Formula & Space group & Case & Method & Remark & Result \\
\hline
single Na adatom on Si(100)-(2×1), with one OH and one H on each dimer, and every OH on the same side of the row & - & - & HSE06+D3(BJ)//r2SCAN+rVV10 & the same calculation in r2SCAN+rVV10 missed its lab check on metal adatoms; may depend on the cell and k-mesh & adsorption energy relative to the free atom (negative = bound) -1.855 eV \\
near-interface Si dangling bond with one Si–Si and two Si–O back bonds in a stack of SiO$_2$ on Si$_{0.75}$Ge$_{0.25}$(110) coherently strained to Si & - & 1.4 Å into the amorphous SiO2 from interface 1, total charge 0, reaction: Si-Cl + H2O → Si-OH + HCl & r2SCAN + harmonic transition-state theory & one path at one site in one model; a higher saddle may be missing; only H's modes are counted, with one too many at the saddle; no tunnelling; not checked against measurements & hydrogen-to-deuterium isotope effect on the forward reaction rate at 125 °C 1.0; hydrogen-to-deuterium isotope effect on the forward reaction rate at 400 °C 1.0; k$_r$,H/k$_r$,D at 125 °C 0.5; k$_r$,H/k$_r$,D at 400 °C 0.7 \\
*CH$_3$CH$_2$OH → *CH$_3$CHOH + *H on PF$_3$*-precovered Mo(110), 3.6 PF$_3$* nm⁻² & - & simulation cell of 1.12 nm² in the surface plane & optB88-vdW//rev-vdW-DF2 & not checked against measurements & reaction energy E$_{rxn}$, non-interacting separate adsorbates -0.14 eV \\
orthorhombic Sb$_2$Se$_3$ & Pnma & P incorporated on the Sb sublattice (P$_\text{Sb}$), at the 4c position, 6 × Se at ⟨d⟩ = 2.95 Å & DD-RSH-CAM & a charge may not be stable & (0/2-) CTL below the CBM 0.09 eV \\
germanium (100) surface (2×1) whose dimers each carry one hydrogen atom and one OH group, with all the groups on the same side of the row & - & F atom (bonded to Ge of the surface; accepting an H bond from O) of reacted XeF2 (split into Xe (with no bond to the surface) and 2 × F (on Ge)), at a coverage of 0.78/nm² & HSE06 ΔSCF on r2SCAN+rVV10 geometries & its lab check passed, but had no case like this; other products may be lower & F 1s BE (vs. E$_{vac}$ of the adsorbate-free surface, one-point calibration to experiment) 688.89 eV \\
subsurface N interstitial in Si-terminated h-MoSi$_2$(10$\bar{1}$1) & - & 4 N* per cell, areal density 5.6 nm⁻², weakest-binding one moved to its minimum-energy site 2.15–4.3 Å under the surface, other N* staying adsorbed & rev-vdW-DF2 & this method missed its lab check on pure metals; the layer reconstructs the surface, and other reconstructions may be lower; reference state: metastable, as a structure with another adatom moved lies lower & ΔE relative to on-surface N 2.28 eV \\
Σ = 5 (210) symmetric tilt boundary about [001] in fcc copper decorated with substitutional molybdenum & - & one Mo atom per 0.14 nm² of GB area, tension normal to the GB at 0 K, lateral lattice parameters fixed, 30-site bicrystal, minimum width 3.6 Å, GB spacing 12 Å & PBEsol & not checked against measurements; too small to tell from the scatter between runs & theoretical tensile strength change compared with the solute-free boundary 8.0 % \\
reaction TiF4(g) + 7/2 SiHCl3(g) + 4 H2(g) → TiSi2(s) + SiHF3(g) + 1/2 SiF2(g) + 21/2 HCl(g) & - & - & RPBE//rev-vdW-DF2 & this method missed its lab check, putting depositions too far uphill & reaction energy without zero-point or thermal corrections 7.65 eV; Gibbs reaction energy at 200 °C, all gases at 1 bar each 5.27 eV; Gibbs reaction energy at 300 °C, all gases at 1 bar each 4.78 eV; Gibbs reaction energy at 400 °C, all gases at 1 bar each 4.29 eV \\
bare (111)-oriented Ir & - & band of the C-H stretch of CH3 bonded to C (the lower in wavenumber of 2 such; one mode per cell) at the reacting site after the step Pt(MeCp)Me3 → Pt(MeCp)Me2* + Me*, lateral cell size 1.0 nm² & PBEsol & other bonds also changed, which the equation doesn't show; the product may have lower forms & ⟨d⟩ of the stretching bonds 1.132 Å \\
pseudomorphic Si0.75Ge0.25 on Si(001) & - & Si atom (bonded to 3 Si at 2.35 to 2.40 Å; 2.1 Å from the defect's centre; 7.6 Å into the Si from the other interface) at a Si vacancy (charge -1; spin moment 1 μB; 7.5 Å into the Si from the interface) in a stack & r2SCAN ΔSCF on HSE06 geometries & atoms' shifts narrowly missed their lab check; one small model of the interface; the mean of any spin-split line; includes a move of the unpaired electrons, which photoemission may not show; the frozen core made Si's shifts 12% too large in test molecules & Si 2p BE shift vs. the same atom without the defect -0.99 eV \\
ordered Mg$_{0.25}$Zn$_{0.75}$Se & P$\bar{4}$3m & Pt incorporated on the Zn sublattice (Pt$_\text{Zn}$), atomically ordered alloy & HSE06 & a charge may not be stable & lowest charge state that is stable -2 e \\
bond cleavage in AlCl₃* yielding AlCl₂* and Cl* on the Al/Co-terminated (110) facet of CoAl decorated with Co adatoms at 17.6 nm⁻² & - & periodic surface cell of 0.91 square nanometres & r2SCAN+rVV10//rev-vdW-DF2 & the same calculation in rev-vdW-DF2 missed its lab check on clean surfaces' barriers; the energy of spin polarization is rev-vdW-DF2's; no saddle was found on the path; the slab's lower magnetic state isn't used; further bonds break past the saddle & highest energy on the proposed pathway, relative to the vapor-phase reactant -2.60 eV \\
alpha-Al$_2$O$_3$ & R$\bar{3}$c & Ru interstitial (Ru$_\text{i}$), charge +1, spin 1/2, about Ci symmetry, nucleus: Ru with 6 O at 2.08 to 2.23 Å and 2 Al at 2.23 to 2.24 Å, part of the defect and with the most spin & PBEsol on HSE06 geometries & not checked against measurements; the sign means little, as η is near 1 & ¹⁰¹Ru nuclear quadrupole coupling constant e²qQ/h -126 MHz \\
MoS$_2$ (monolayer) & - & one impact of a neutral 25 eV Ne atom, normal incidence, impact line 1.44 Å from one top S atom and 1.89 Å from another top S atom, slab at 0 K, at peak force on the projectile & RPBE on r2SCAN geometries & not checked against measurements; one trajectory, not a mean & system potential energy measured from that of the unperturbed target and the free projectile 7.94 eV \\
P42/nmc-phase Hf$_{0.5}$Zr$_{0.5}$O$_2$ whose cation sites are 3.12% Be and whose O sites are 1.56% vacant, the vacancies compensating the dopant & - & Zr$_{16}$Hf$_{15}$BeO$_{63}$ SQS supercell, one configuration, matched to the polar phase's (111) plane at +2% biaxial strain, own lowest-energy orientation & LDA & the same calculation in r2SCAN+rVV10 missed its lab check; the tetragonal cell is distorted, and is tetragonal only on average & ΔE relative to the polar Pca2_1 film -14.9 meV per formula unit \\
ferroelectric orthorhombic HfO$_2$ & - & F–H complex (F$_\text{O}$–H$_\text{i}$), charge -1, spin 1/2, on the O site with 3 Hf at a mean 2.10 Å, about C1 symmetry, nucleus: F with 1 H at 2.09 Å and 4 Hf at 2.09 to 2.67 Å, part of the defect, 2.54 Å from the atom with the most spin & DD-PBE0 on HSE06 geometries & this charge is never the stable one; the electron may be partly the host's own & a$_{iso}$(¹⁹F) 62.1 MHz; anisotropic hf coupling A$_{aniso}$ of ¹⁹F (A∥ = A$_{iso}$ + 2A_aniso) 21.6 MHz; local spin population from Voronoi analysis 0.038 electrons \\
amorphous InGaZnO_x (In/Ga/Zn molar ratio 1/4/1) & - & Ga atom (neighbours O at 1.86, 1.86, 1.96, 1.97 and 1.99 Å; nearest metal Zn at 2.87 Å; 3.83 Å from the defect) at an O vacancy (charge +2; the missing O was bonded to 2 Ga and 1 Zn; nearest metals Ga at 2.2 Å, Zn at 2.5 Å, Ga at 2.9 Å, Ga at 3.0 Å and Ga at 3.2 Å) & HSE06 on r2SCAN geometries & such values missed their lab check; a learned potential made the glass; includes a lasting rearrangement of the glass & ⁷¹Ga QCC (C_Q) -14.9 MHz; asymmetry η$_Q$ of the quadrupole coupling tensor 0.66 \\
HfSiO$_4$ & I4$_1$/amd & F–vacancy complex (F$_\text{O}$–V$_\text{O}$), charge 0, spin 1/2, about Cs symmetry, nucleus: Hf with 7 O at 2.08 to 2.27 Å, 2.98 Å from the atom with the most spin & DD-PBE0 on HSE06 geometries & this charge is never the stable one & local spin population from Voronoi analysis 0.060 electrons \\
AlN & F$\bar{4}$3m & titanium replacing aluminum at the intrinsic stacking fault on the (111) plane, defect charge of +1 & HSE06 on r2SCAN geometries (VASP) & not checked against measurements; uncertain by about 0.02 eV from the potential step across the fault & dopant segregation energy at the site closest to the fault plane, taken from the side of the polar fault with the lower dopant energy, negative values meaning segregation is favored 0.231 eV; dopant segregation energy at the most favorable site near the fault, taken from the side of the polar fault with the lower dopant energy, negative values meaning segregation is favored 0.018 eV \\
hydroxylated wurtzite ZnO(0001), with 5.6 bridging OH per nm² & - & N atom (in C5H13InNO; bonded to 3 C) of the adsorbed product of the step O-InMe(dmp)* + H2O → O-In(OH)(dmp)* + CH4 (earlier: InMe2(dmp) binds at O-H and loses Me as CH4; dmp = 3-dimethylaminopropyl), coverage 0.92 per nm² & HSE06 ΔSCF on r2SCAN+rVV10 geometries & its lab check passed, but had no case like this; the slab has an unscreened polarization field; the slab's own field lowers the top's lines by roughly 0.2 eV against the substrate's; the product may have lower forms & N 1s BE (vs. E$_{vac}$ of the adsorbate-free surface, one-point calibration to experiment) 403.20 eV \\
one Nb atom on a substrate-free 1T-HfS$_2$ single layer with an isolated S vacancy in the upper atomic plane of S & - & activated state for permeation through the membrane & r2SCAN+rVV10 & - & h above the central plane of the sheet 0.37 Å; q$_{Bader}$(Nb) 1.15 e; Hirshfeld-partitioned spin magnetization on Nb 0.77 μB; total spin moment M$_{tot}$ 1 μB; r$_{min}$(Nb–S) 2.41 Å; r$_{min}$(Nb–Hf) 2.90 Å \\
HCOOH(ads) → HCO(ads) + OH(ads) on Cp-precovered Rh(211) (1.7 (Cp) per nm²) & - & simulation cell of 1.78 nm² in the surface plane & harmonic transition-state theory on rev-vdW-DF2 & this method missed its lab check on clean surfaces' barriers; the search may have missed a lower arrangement of the layer; any barrier to entering the layer is left out & log10 of the reactive sticking probability at 300 °C, assuming no blocking by the layer -1.3 \\
alpha-quartz SiO$_2$ & - & C–Ga complex (C$_\text{O}$–Ga$_\text{Si}$), ground-state configuration in each charge state & r²SCAN & not checked against measurements & (0/-) CTL above the VBM 3.16 eV; d(E$_T$ − E$_V$)/dp, 0/-1 level 120 meV/GPa; shift per unit pressure of the (0/-1) trap depth measured from the conduction band edge, E$_C$ − E$_T$ -26 meV/GPa \\
the reaction Pt(CH2CHCH2)2* → Pt(CH2CHCH2)(CH2CHCH)* + H* on Si-terminated PtSi(011) (axes b < a < c) precovered with 17.7 Pt per nm² & - & 1.58 nm² cell & harmonic transition-state theory on rev-vdW-DF2 & this method missed its lab check on clean surfaces' barriers; DFT didn't follow the whole path; may be too fast, as any rise to the separated fragments isn't counted & log10 of the reactive sticking coefficient at 300 °C 0.0 \\
GaN & - & B–N complex (B$_\text{Ga}$–N$_\text{i}$), charge +2, Cs symmetry, atom: the defect's N, with 2 N and 1 B as neighbours & r²SCAN & - & largest eigenvalue of the on-site force-constant matrix (all other atoms held fixed) 61.0 eV/Å²; middle eigenvalue of the on-site force-constant matrix with all other atoms held fixed 29.4 eV/Å²; smallest eigenvalue of the on-site force-constant matrix with all other atoms held fixed 9.87 eV/Å² \\
CHOH on O-precovered Ru(0001) (5.9 O/nm²) & - & simulation cell of 1.02 nm² in the surface plane & RPBE//rev-vdW-DF2 & the same calculation in rev-vdW-DF2 missed its lab check on clean surfaces & formation energy referenced to gas-phase CH$_4$, H$_2$O and H$_2$ 2.09 eV \\
gaseous YCl3(thf) & - & name: trichloro(tetrahydrofuran)yttrium & binary-encounter-Bethe (BEB) theory on G0W0 levels//ωB97X-D3(BJ) & not checked against measurements & total electron ionization cross section at 12 eV 0.670 Å²; total electron ionization cross section at 15 eV 4.20 Å²; total electron ionization cross section at 20 eV 10.2 Å²; total electron ionization cross section at 30 eV 18.6 Å²; total electron ionization cross section at 50 eV 25.3 Å²; total electron ionization cross section at 70 eV 26.7 Å² \\
hexagonal La$_2$O$_3$ & - & N–Si complex (N$_\text{O}$–Si$_\text{La}$), charge -2, at a 6-fold site of O, C1 but nearly Cs symmetry, local vibrational mode: the 3rd highest of 3, mainly a stretch of O-Si & r²SCAN & its lab check passed, but had no case like this & harm. freq. 604 cm^-1; harmonic vibrational frequency with silicon-30 substituted for the defect's silicon-28 atom 598 cm^-1; harmonic wavenumber after ¹⁶O → ¹⁸O isotopic substitution of one oxygen atom 1.76 Å from the defect's silicon 589 cm^-1 \\
amorphous In-Zn oxide (In:Zn = 1:1) & - & Zn atom (with a share of the trapped electrons; neighbours O at 1.86, 1.99 and 2.01 Å; nearest metal In at 2.66 Å; 5.62 Å from the defect) at interstitial H (charge -1; as a hydroxyl; nearest metals In at 2.5 Å, In at 2.7 Å, In at 2.8 Å, In at 2.8 Å and In at 3.1 Å) & r²SCAN & not checked against measurements; a learned potential made the glass; it may ionize in a larger cell; metals trap two of the electrons, and in HSE06 such forms are almost never as stable as charge +1; without the cell's charged background, about 0.2 eV higher per unit of positive charge; with the core hole its sign may differ & Zn 1s binding energy shift in the initial-state approximation, relative to the Zn mean in the pristine film 0.72 eV; ΔE$_B$(Zn 1s, initial state) with respect to the same site in the defect-free cell 0.62 eV \\
4H-SiC & P6$_3$mc & Sc incorporated on the Si sublattice paired with vanadium incorporated on the Si sublattice, 4H polytype, charge +1, spin 1/2, on the quasi-cubic site of Si and the quasi-cubic site of Si, about C1 symmetry, nucleus: Si with 4 C at 1.86 to 1.88 Å, 1.86 Å from the atom with the most spin, mean of 2 alike & DD-PBE0 on HSE06 geometries & the isotropic part lacks core polarization & ²⁹Si isotropic hf coupling (A$_{xx}$ + A$_{yy}$ + A$_{zz}$)/3 24.9 MHz; anisotropic HF interaction constant b for ²⁹Si (defined by A∥ = a + 2b) -0.70 MHz \\
amorphous InGaZnO_x (In/Ga/Zn molar ratio 3/1/1) & - & In atom (bonded to 6 O; 4.00 Å from the defect) at an O vacancy holding two H (charge 0; as two H on metals; the missing O was bonded to 3 In and 1 Zn; nearest metals In at 2.1 Å, In at 2.1 Å, Zn at 2.3 Å, In at 2.5 Å and Zn at 2.9 Å) & LAK on r2SCAN geometries & such values missed their lab check, which had only other elements; a learned potential made the glass & ¹¹⁵In NMR quadrupolar coupling parameter C_Q -404 MHz \\
cubic SrTiO$_3$ (Pm-3m) doped with La on 3.7% of the Sr sites (6.2×10²⁰ cm⁻³) & - & regularly spaced neutral dopants, constrained to the pristine r2SCAN cell, no SO coupling & LAK on r2SCAN geometries & the same calculation in HSE06 missed its lab check; forms that distort the whole host were lower & ε$_F$ − ε$_v$ 2.667 eV; electron optical mass 0.759 m0; ω$_p$ (unscreened) 1.06 eV \\